{"compound": "pyrite-type TiO2", "space_group": "Pa-3", "method": "MS2", "strong optical absorption onset E_onset at 10 μm⁻¹ [eV]": 2.571, "R(589 nm) [%]": 30.44, "optical constant n at 589 nm": 3.461, "optical constant k at λ = 589 nm": 0.006, "optical constant n at 193 nm": 2.207, "optical constant k at λ = 193 nm": 1.822, "measured": "TiO2 (phase not stated): refractive index = 2.9 (at 488 nm, 298 K)"}
{"compound": "skippenite (Bi2Se2Te)", "system": "+3.6% uniaxial strain along [0001]", "method": "HSE06+D3", "strong optical absorption onset E_onset at 10 μm⁻¹ [eV]": 1.891, "R(589 nm) [%]": 51.96, "optical constant n at 589 nm": 5.831, "optical constant k at λ = 589 nm": 1.373, "optical constant n at 193 nm": 0.928, "optical constant k at λ = 193 nm": 1.607}
{"compound": "Li2AgAsSeS3", "space_group": "Cm", "method": "DFT-HSE06", "strong optical absorption onset E_onset at 10 μm⁻¹ [eV]": 2.693, "R(589 nm) [%]": 22.73, "optical constant n at 589 nm": 2.822, "optical constant k at λ = 589 nm": 0.000, "optical constant n at 193 nm": 1.862, "optical constant k at λ = 193 nm": 1.175}
{"compound": "AgNbO3", "space_group": "C2/m", "method": "LAK", "strong optical absorption onset E_onset at 10 μm⁻¹ [eV]": 3.219, "R(589 nm) [%]": 17.85, "optical constant n at 589 nm": 2.463, "optical constant k at λ = 589 nm": 0.000, "optical constant n at 193 nm": 2.059, "optical constant k at λ = 193 nm": 1.138}
{"compound": "Bi2AlS4I", "space_group": "C2/m", "method": "DFT-HSE06", "strong optical absorption onset E_onset at 10 μm⁻¹ [eV]": 2.994, "R(589 nm) [%]": 28.16, "optical constant n at 589 nm": 3.261, "optical constant k at λ = 589 nm": 0.018, "optical constant n at 193 nm": 1.294, "optical constant k at λ = 193 nm": 1.715}
{"compound": "Cs2Cu2HfTe4", "space_group": "C222", "method": "DFT-HSE06", "strong optical absorption onset E_onset at 10 μm⁻¹ [eV]": 2.805, "R(589 nm) [%]": 21.67, "optical constant n at 589 nm": 2.742, "optical constant k at λ = 589 nm": 0.003, "optical constant n at 193 nm": 2.067, "optical constant k at λ = 193 nm": 1.466}
{"compound": "Ba2OTe", "space_group": "P4/nmm", "system": "-3% biaxial strain in the (001) plane", "method": "DFT-HSE06", "strong optical absorption onset E_onset at 10 μm⁻¹ [eV]": 3.701, "R(589 nm) [%]": 15.74, "optical constant n at 589 nm": 2.315, "optical constant k at λ = 589 nm": 0.000, "optical constant n at 193 nm": 2.052, "optical constant k at λ = 193 nm": 1.487}
{"compound": "MgLiCuGeSTe3", "space_group": "P1", "method": "GW (G0W0@r2SCAN)", "strong optical absorption onset E_onset at 10 μm⁻¹ [eV]": 2.016, "R(589 nm) [%]": 31.10, "optical constant n at 589 nm": 3.391, "optical constant k at λ = 589 nm": 0.635, "optical constant n at 193 nm": 2.347, "optical constant k at λ = 193 nm": 1.897}
{"compound": "Pb4O2TeSe", "space_group": "Amm2", "method": "r2SCAN+rVV10", "strong optical absorption onset E_onset at 10 μm⁻¹ [eV]": 1.479, "R(589 nm) [%]": 39.36, "optical constant n at 589 nm": 3.788, "optical constant k at λ = 589 nm": 1.436, "optical constant n at 193 nm": 1.006, "optical constant k at λ = 193 nm": 1.690}
{"compound": "Cu2C2N2SeS", "space_group": "P3m1", "method": "DFT-PBEsol", "strong optical absorption onset E_onset at 10 μm⁻¹ [eV]": 3.052, "R(589 nm) [%]": 20.38, "optical constant n at 589 nm": 2.646, "optical constant k at λ = 589 nm": 0.019, "optical constant n at 193 nm": 1.967, "optical constant k at λ = 193 nm": 0.756}
{"compound": "BiTaO4", "space_group": "Pnna", "method": "DFT-PBEsol", "strong optical absorption onset E_onset at 10 μm⁻¹ [eV]": 3.739, "R(589 nm) [%]": 20.61, "optical constant n at 589 nm": 2.663, "optical constant k at λ = 589 nm": 0.000, "optical constant n at 193 nm": 1.838, "optical constant k at λ = 193 nm": 1.856}
{"compound": "Cu2InGaS4", "space_group": "I-42m", "method": "PBE0", "strong optical absorption onset E_onset at 10 μm⁻¹ [eV]": 3.240, "R(589 nm) [%]": 22.13, "optical constant n at 589 nm": 2.774, "optical constant k at λ = 589 nm": 0.081, "optical constant n at 193 nm": 2.989, "optical constant k at λ = 193 nm": 1.390}